C (Fd-3m), Mg on C's site next to a vacancy of C, charge -1, spin 3/2, about C2h symmetry; HSE06 (remark: such values missed their lab check; the ground state is unsure; not corrected for spin contamination; values under 150 MHz may be the supercell's); D_SS 610 MHz; magnitude of the zero-field splitting parameter E (spin-spin contribution only) 14 MHz
zinc-blende BN, vacancy-Si pair (V_N–Si_B), charge state 0, S = 1, approximately C_3v symmetry; HSE06 (remark: such values missed their lab check; not corrected for spin contamination); D_SS 2688 MHz; magnitude of the zero-field splitting parameter E (spin-spin contribution only) 0.00 MHz
α-Al₂O₃ (R3̄c), Cd substituting for Al, charge state +1, total spin 1, approximate point group C3; PBEsol on HSE06 geometries (remark: such values missed their lab check; not corrected for spin contamination; values under 150 MHz may be the supercell's); D_SS -5 MHz; magnitude of the zero-field splitting parameter E (spin-spin contribution only) 0.00 MHz
3C-SiC, vacancy-P pair (V_Si–P_Si), 3C structure, spin-1 center with net charge -1 and roughly Cs symmetry; r2SCAN on HSE06 geometries (remark: such values missed their lab check; not corrected for spin contamination; values under 150 MHz may be the supercell's); D_SS 2040 MHz; magnitude of the zero-field splitting parameter E (spin-spin contribution only) 73 MHz